First-principles data

Formula; Space group; System; Method; Remark; Heat of solution at saturation [eV]; Change of volume [Å³ per solute atom]
Fe2Al3Si3; P21/c; dilute P solute; DFT-r2SCAN; it replaces Si; 1.30; -2.0